{"formula": "non-crystalline Co0.64B0.17Fe0.1C0.09", "xc": "r2SCAN", "remark": "a learned potential made the glass", "ρ [g/cm^3]": 8.046, "average number of nearest neighbors per atom": 11.7, "average bond length [Å]": 2.378, "energy of formation [eV/atom]": 0.112}
{"formula": "amorphous Zn58Si30W12 oxide", "xc": "r2SCAN+rVV10", "remark": "a learned potential made the glass", "ρ [g/cm^3]": 4.637, "Young's modulus (Y) [GPa]": 73.5, "mean coordination of the cations": 4.30, "average bond length [Å]": 1.864, "energy of formation [eV/atom]": -2.20}
{"formula": "Si0.58K0.3Ba0.06Ge0.06Ox glass", "xc": "r2SCAN+rVV10", "remark": "a learned potential made the glass", "ρ [g/cm^3]": 2.702, "Young's modulus (Y) [GPa]": 42.3, "mean coordination of the cations": 5.01, "average bond length [Å]": 2.222, "energy of formation [eV/atom]": -2.78}
{"formula": "amorphous Si24Ag20S56", "xc": "r2SCAN+rVV10", "remark": "a learned potential made the glass", "ρ [g/cm^3]": 3.473, "Young's modulus (Y) [GPa]": 32.6, "average number of nearest neighbors per atom": 3.44, "average bond length [Å]": 2.368, "energy of formation [eV/atom]": -0.468}